Relaxed structures from a DFT study of Al on Ge's site in free-standing monolayer GeSe (puckered)

They can include metastable forms and reference structures, such as a clean host or a free molecule. Learned potentials proposed many of the starting structures, and made any amorphous part.

A slab (AlGe49Se50, charge +1), relaxed in rev-vdW-DF2:
100
Lattice="19.7983 0 0 0 21.4263 0 0 0 19" pbc="T T F"
Se 2.013 2.619 7.949
Ge 4.041 4.394 8.244
Se 5.972 2.603 8.278
Se 17.796 2.619 8.347
Se 5.967 6.907 8.317
Ge 19.757 21.418 8.284
Ge 15.818 0.039 8.425
Ge 3.92 0.095 8.403
Se 9.908 2.561 8.364
Se 13.866 2.592 8.39
Ge 0.029 4.321 8.429
Ge 7.964 4.349 8.367
Ge 11.876 4.329 8.404
Ge 15.815 4.378 8.412
Se 17.844 6.85 8.406
Se 1.977 6.852 8.38
Se 9.904 6.899 8.367
Se 13.847 6.9 8.367
Ge 0.025 8.628 8.444
Ge 3.956 8.633 8.423
Ge 7.939 8.673 8.422
Ge 11.862 8.66 8.448
Se 17.817 11.147 8.447
Se 1.984 11.166 8.403
Se 5.935 11.155 8.417
Se 9.918 11.173 8.413
Se 1.978 15.42 8.425
Se 5.962 15.426 8.439
Se 17.806 15.424 8.438
Se 1.984 19.721 8.367
Se 9.876 19.73 8.443
Se 13.85 19.7 8.419
Se 17.801 19.683 8.39
Ge 11.863 0.04 8.455
Ge 7.895 0.062 8.456
Ge 15.828 8.627 8.478
Se 13.897 11.099 8.452
Ge 0 12.917 8.483
Ge 3.955 12.923 8.471
Ge 7.898 12.923 8.496
Ge 11.895 12.901 8.525
Ge 15.863 12.903 8.497
Se 9.906 15.409 8.485
Se 13.841 15.44 8.472
Ge 3.956 17.178 8.473
Ge 7.925 17.179 8.507
Ge 11.873 17.202 8.508
Ge 15.821 17.187 8.491
Ge 19.786 17.173 8.457
Se 5.882 19.758 8.504
Al 1.794 2.166 10.301
Se 0.037 0.524 10.809
Ge 5.939 2.319 10.811
Se 4.036 4.703 10.784
Ge 5.973 6.503 10.832
Se 15.843 0.444 10.937
Se 3.725 0.77 10.923
Ge 9.882 2.212 10.893
Ge 13.845 2.192 10.91
Ge 17.794 2.241 10.862
Se 7.923 4.72 10.895
Se 11.856 4.723 10.924
Se 15.815 4.802 10.944
Ge 2.068 6.363 10.879
Ge 9.887 6.485 10.881
Ge 13.783 6.508 10.887
Ge 17.61 6.664 10.903
Se 3.957 8.975 10.948
Se 7.916 9.005 10.95
Ge 5.922 10.75 10.932
Ge 13.824 10.735 10.947
Ge 2.003 10.776 10.921
Ge 9.868 10.779 10.93
Ge 1.978 15.046 10.949
Ge 17.799 19.33 10.921
Ge 1.963 19.352 10.905
Ge 13.848 19.358 10.946
Se 11.875 0.447 10.973
Se 7.867 0.493 10.96
Se 0.506 4.175 10.988
Se 15.924 8.881 11.038
Se 0.039 9.021 10.959
Se 11.873 9.015 10.988
Ge 17.885 10.75 10.964
Se -0.001 13.277 11.006
Se 3.962 13.293 10.995
Se 7.919 13.275 11.024
Se 15.842 13.297 11.013
Ge 5.931 15.048 10.961
Ge 9.904 15.011 10.999
Ge 13.87 15.042 10.99
Ge 17.819 15.047 10.961
Se 0.006 17.588 10.971
Se 3.942 17.571 10.989
Se 7.897 17.591 11.028
Se 11.863 17.608 11.022
Se 15.846 17.589 11.009
Ge 5.93 19.323 11.011
Ge 9.888 19.363 10.965
Se 11.908 13.243 11.051

A slab (AlGe49Se50, net moment 1 μB), relaxed in rev-vdW-DF2:
100
Lattice="19.7983 0 0 0 21.4263 0 0 0 19" pbc="T T F"
Se 17.736 6.992 7.793
Se 2.019 2.55 7.898
Se 13.858 6.864 7.987
Ge 15.79 8.706 8.011
Se 17.827 11.17 8.039
Se 5.987 2.536 8.084
Se 13.884 2.538 8.102
Se 9.93 2.554 8.102
Ge 3.991 4.28 8.071
Ge 7.965 4.317 8.131
Ge 11.915 4.318 8.123
Ge 15.879 4.278 8.072
Se 5.966 6.874 8.068
Se 9.91 6.852 8.051
Ge 0.03 8.579 8.067
Ge 7.933 8.639 8.124
Ge 11.886 8.609 8.082
Se 1.985 11.135 8.091
Se 5.917 11.091 8.107
Se 9.905 11.161 8.072
Se 13.842 11.192 8.06
Ge 0.018 12.907 8.138
Ge 15.841 12.928 8.121
Se 2.005 15.434 8.118
Se 5.951 15.427 8.146
Se 9.866 15.439 8.139
Se 13.841 15.441 8.11
Se 17.83 15.437 8.098
Se 2.006 19.726 8.129
Se 13.873 19.696 8.135
Se 17.81 19.667 8.122
Ge 19.787 21.418 8.095
Ge 7.907 0.044 8.217
Ge 11.883 0.032 8.192
Ge 15.842 0.033 8.202
Ge 3.904 0.167 8.219
Ge 3.886 8.508 8.191
Ge 3.956 12.876 8.17
Ge 7.891 12.873 8.162
Ge 11.868 12.943 8.163
Ge 0.017 17.184 8.175
Ge 3.98 17.194 8.198
Ge 7.892 17.208 8.22
Ge 11.852 17.196 8.197
Ge 15.836 17.185 8.179
Se 9.904 19.71 8.165
Se 5.917 19.758 8.218
Se 17.88 2.576 8.257
Se 1.91 6.7 8.275
Ge 19.678 4.451 8.803
Al 1.855 2.023 10.226
Ge 18.038 6.267 10.188
Ge 13.913 6.535 10.509
Se 15.87 8.958 10.544
Se 0.036 0.405 10.639
Ge 9.93 2.209 10.627
Ge 13.882 2.186 10.625
Ge 5.995 2.266 10.613
Se 4.127 4.683 10.604
Se 7.966 4.717 10.646
Se 11.934 4.743 10.63
Se 15.919 4.807 10.551
Ge 6.017 6.498 10.583
Ge 9.956 6.487 10.568
Se 7.948 9 10.644
Se 11.912 8.989 10.607
Se 19.741 8.964 10.578
Ge 1.933 10.699 10.601
Ge 5.929 10.717 10.621
Ge 13.908 10.731 10.569
Ge 17.82 10.74 10.553
Ge 9.93 10.755 10.584
Se 15.841 13.281 10.646
Ge 1.986 15.022 10.633
Ge 9.885 15.015 10.649
Ge 13.858 15.031 10.623
Ge 17.825 15.025 10.613
Ge 17.804 19.285 10.64
Se 11.909 0.443 10.708
Se 15.832 0.38 10.721
Se 7.936 0.459 10.728
Se 3.935 8.949 10.688
Se 7.914 13.24 10.684
Se 0.007 13.268 10.661
Se 3.958 13.253 10.688
Se 11.873 13.276 10.685
Ge 5.935 15.004 10.659
Se 15.843 17.539 10.704
Se 0.013 17.551 10.695
Se 3.971 17.555 10.719
Se 7.909 17.575 10.747
Se 11.873 17.552 10.718
Ge 1.984 19.316 10.651
Ge 5.95 19.32 10.714
Ge 9.903 19.326 10.678
Ge 13.859 19.307 10.654
Se 3.811 0.659 10.772
Ge 17.809 2.146 10.755
Ge 2.108 6.242 10.806
Se 0.726 3.929 11.207

A slab (AlGe49Se50, charge -1), relaxed in rev-vdW-DF2:
100
Lattice="19.7983 0 0 0 21.4263 0 0 0 19" pbc="T T F"
Se 2.108 2.409 7.82
Se 17.715 6.999 7.843
Ge 19.764 0.008 8.044
Se 6.015 2.512 8.018
Se 9.924 2.546 8.038
Se 13.852 2.511 8.039
Ge 4.001 4.219 8.003
Se 9.905 6.846 8.002
Se 5.951 6.863 8.015
Se 13.849 6.861 7.98
Ge 11.892 8.6 8.045
Ge 15.788 8.71 7.986
Se 1.99 11.137 8.043
Se 17.829 11.147 8.004
Se 9.886 11.168 8.02
Se 13.822 11.213 8.011
Se 1.99 15.437 8.048
Se 17.828 15.431 8.041
Se 1.973 19.751 8.04
Ge 11.894 0.024 8.136
Ge 3.846 0.231 8.139
Ge 7.965 4.312 8.08
Ge 11.903 4.3 8.079
Ge 15.875 4.261 8.087
Ge 0.015 8.548 8.054
Ge 7.918 8.624 8.071
Se 5.907 11.09 8.054
Ge 0.016 12.889 8.091
Ge 3.952 12.878 8.104
Ge 7.881 12.874 8.097
Ge 15.835 12.913 8.084
Ge 11.852 12.96 8.11
Se 9.873 15.442 8.072
Se 13.855 15.414 8.055
Se 5.935 15.458 8.067
Ge 0.01 17.186 8.113
Ge 3.978 17.216 8.126
Ge 11.846 17.172 8.141
Ge 15.836 17.172 8.126
Se 5.972 19.671 8.102
Se 9.932 19.668 8.088
Se 13.883 19.702 8.078
Se 17.79 19.67 8.062
Ge 7.909 21.392 8.129
Ge 15.837 0.055 8.17
Se 17.852 2.585 8.23
Se 1.898 6.66 8.248
Ge 3.842 8.481 8.159
Ge 7.873 17.248 8.158
Ge 19.546 4.569 8.842
Al 1.853 2.015 10.162
Ge 18.007 6.235 10.274
Ge 5.994 2.224 10.543
Se 4.138 4.639 10.534
Ge 5.999 6.471 10.524
Ge 9.947 6.474 10.515
Ge 13.909 6.501 10.497
Se 15.829 8.986 10.51
Ge 17.816 10.712 10.517
Ge 9.915 10.754 10.527
Ge 13.892 10.753 10.522
Se 0.02 0.404 10.584
Se 7.936 0.414 10.643
Ge 9.916 2.177 10.555
Ge 13.869 2.18 10.559
Se 7.961 4.706 10.594
Se 11.916 4.719 10.588
Se 15.868 4.748 10.559
Se 3.937 8.951 10.649
Se 7.937 8.987 10.587
Se 11.886 9.002 10.561
Se 19.764 8.95 10.558
Ge 1.924 10.691 10.555
Ge 5.915 10.709 10.565
Se 0.009 13.267 10.609
Se 3.96 13.27 10.617
Se 7.896 13.266 10.615
Se 11.865 13.276 10.631
Se 15.852 13.269 10.608
Ge 1.988 15.03 10.558
Ge 5.931 15.032 10.576
Ge 9.871 15.034 10.572
Ge 13.853 15.013 10.566
Ge 17.829 15.016 10.555
Se 15.847 17.533 10.648
Se 0.011 17.562 10.63
Se 3.954 17.573 10.642
Ge 1.976 19.344 10.559
Ge 5.958 19.323 10.587
Ge 9.913 19.305 10.601
Ge 13.865 19.3 10.591
Ge 17.801 19.292 10.573
Se 11.892 0.423 10.652
Se 15.819 0.379 10.692
Se 3.811 0.64 10.705
Ge 17.792 2.17 10.709
Se 11.888 17.536 10.662
Se 7.92 17.555 10.692
Ge 2.1 6.18 10.771
Se 0.744 3.892 11.18
